First-principles data

compound & system & method & remark & result \\
\hline
a bilayer of H-WSTe (S-W-Te from the bottom) in AbA CaC stacking & sites lettered from the bottom, anions in capitals & rev-vdW-DF2 with spin-orbit coupling & not checked against measurements; rough, as the gap is nearly or fully closed & valence band maximum relative to the vacuum above (at 0.03 of the way from Γ to K) -3.321 eV; share of the valence band maximum on layer 1 from the bottom 97 %; share of the valence band maximum on layer 2 from the bottom 3 %; conduction band minimum relative to the vacuum above (at 0.56 of the way from Γ to K) -3.347 eV; share of the conduction band minimum on layer 1 from the bottom 4 %; share of the conduction band minimum on layer 2 from the bottom 96 % \\
bilayer of BiTeCl (Cl-Bi-Te from the bottom) on BiTeCl (Te-Bi-Cl from the bottom) in AbC AcB stacking & stacking notation starts at the bottom, capitals mark anions & rev-vdW-DF2 & not checked against measurements & valence band maximum relative to the vacuum above -6.009 eV; conduction band minimum relative to the vacuum above -4.310 eV \\
bilayer of WSiGeN4 (N-Si-N-W-N-Ge-N from the bottom) on WSi2N4 in AbBcBbA BcCaCcB stacking & stacking written from the bottom layer up, anion sites capitalized, lattice mismatch fully accommodated by strain & LDA & not checked against measurements & valence band maximum relative to the vacuum above -5.628 eV; conduction band minimum relative to the vacuum above -3.947 eV \\
monolayer H-MoTe2 on a polar monolayer of CuGaP2Se6 & √3×√3 on 1×1 cells, rotated by 30°, the polar layer strained to fit, the polar layer's dipole away from H-MoTe2, which lies on its side without the Cu & rev-vdW-DF2 with spin-orbit coupling & not checked against measurements; the polarity is only the starting one, as the polar layer doesn't keep both & valence band maximum relative to the vacuum above (at Γ in the supercell's folded zone) -4.975 eV; share of the valence band maximum on layer 1 from the bottom 1 %; share of the valence band maximum on layer 2 from the bottom 99 %; conduction band minimum relative to the vacuum above (at K in the supercell's folded zone) -4.408 eV; share of the conduction band minimum on layer 1 from the bottom 95 %; share of the conduction band minimum on layer 2 from the bottom 5 % \\
bilayer of HfSSe (Se-Hf-S from the bottom) on HfSSe (S-Hf-Se from the bottom) in AbC BcA stacking & stacking notation starts at the bottom, capitals mark anions & optB86b-vdW & not checked against measurements & valence band maximum relative to the vacuum above -5.822 eV; conduction band minimum relative to the vacuum above -5.223 eV \\
α-In$_2$Se$_3$-type monolayer of In$_2$Se$_2$Te (Se-In-Se-In-Te from the bottom) & reversed state with the fourfold cation uppermost, in-plane lattice held at the polar value, polar state having the fourfold cation beneath & LDA & not checked against measurements & valence band maximum relative to the vacuum above -5.158 eV; conduction band minimum relative to the vacuum above -3.832 eV \\
a CuInP2S6-type monolayer of AgScP2Se6 & relaxed from a polar start, dipole pointing up & r2SCAN+rVV10 & not checked against measurements; it has no polar well & valence band maximum relative to the vacuum above (at M) -5.928 eV; conduction band minimum relative to the vacuum above (at K) -4.025 eV \\
single CuInP$_2$S$_6$-type layer of CuGaP$_2$Se$_6$ & upward-pointing dipole, relaxed from a polar starting structure & r²SCAN & not checked against measurements; another form is lower than the polar one & valence band maximum relative to the vacuum above -5.607 eV; conduction band minimum relative to the vacuum above -4.390 eV \\
5-layer stack of InSe in AbbA BccB CaaC BccB AbbA stacking & stacking notation starts at the bottom, capitals mark anions & rev-vdW-DF2 with spin-orbit coupling & not checked against measurements & valence band maximum relative to the vacuum above (at 0.12 of the way from Γ to K) -5.557 eV; share of the valence band maximum on layer 1 from the bottom 12 %; share of the valence band maximum on layer 2 from the bottom 24 %; share of the valence band maximum on layer 3 from the bottom 29 %; share of the valence band maximum on layer 4 from the bottom 24 %; share of the valence band maximum on layer 5 from the bottom 12 % \\
parallel heterobilayer of MgBr$_2$ on ZrSe$_2$ with AbC BcA stacking & stacking written from the bottom layer up, anion sites capitalized, lattice mismatch fully accommodated by strain & rev-vdW-DF2 with spin-orbit coupling & not checked against measurements & valence band maximum relative to the vacuum above (at Γ) -5.553 eV; share of the valence band maximum on layer 1 from the bottom 100 %; share of the valence band maximum on layer 2 from the bottom 0.00 %; conduction band minimum relative to the vacuum above (at M) -5.229 eV; share of the conduction band minimum on layer 1 from the bottom 100 %; share of the conduction band minimum on layer 2 from the bottom 0.00 % \\
an α-In2Se3-type monolayer of Al2SeTe2 (Se-Al-Te-Al-Te from the bottom) & relaxed from a polar start, fourfold metal below and sixfold above & HSE06 on r2SCAN+rVV10 geometries & not checked against measurements; another form is lower than the polar one & valence band maximum relative to the vacuum above (at 0.22 of the way from Γ to M) -5.728 eV; conduction band minimum relative to the vacuum above (at Γ) -4.970 eV \\
bilayer of H-MoSeTe (Te-Mo-Se from the bottom) on H-MoSeTe (Se-Mo-Te from the bottom) in AbA CbC stacking & stacking notation starts at the bottom, capitals mark anions & r2SCAN+rVV10 & not checked against measurements & valence band maximum relative to the vacuum above (at K) -5.753 eV; share of the valence band maximum on layer 1 from the bottom 50 %; share of the valence band maximum on layer 2 from the bottom 50 %; conduction band minimum relative to the vacuum above (at K) -4.381 eV; share of the conduction band minimum on layer 1 from the bottom 50 %; share of the conduction band minimum on layer 2 from the bottom 50 % \\
a parallel bilayer of GaSe-type InS on ZrSe2 in AbC AbbA stacking & sites lettered from the bottom, anions in capitals, strained to a common lattice & rev-vdW-DF2 & not checked against measurements & valence band maximum relative to the vacuum above -5.917 eV; conduction band minimum relative to the vacuum above -5.347 eV \\
ML NbOCl$_2$ (structure type: NbOI$_2$) & +4% uniaxial strain, halogen-bridged axis, chain axis fixed, relaxed from polar start & LDA & not checked against measurements & valence band maximum relative to the vacuum above -6.045 eV; conduction band minimum relative to the vacuum above -5.508 eV \\
bilayer of GaSe-type Ga2SeTe (Se-Ga-Ga-Te from the bottom) in AbbA CaaC stacking & stacking notation starts at the bottom, capitals mark anions & optB86b-vdW & not checked against measurements & valence band maximum relative to the vacuum above -4.913 eV; conduction band minimum relative to the vacuum above -4.068 eV \\
bilayer of SnSSe (S-Sn-Se from the bottom) in AbC AbC stacking & stacking notation starts at the bottom, capitals mark anions & LDA & not checked against measurements & valence band maximum relative to the vacuum above -6.009 eV; conduction band minimum relative to the vacuum above -5.289 eV \\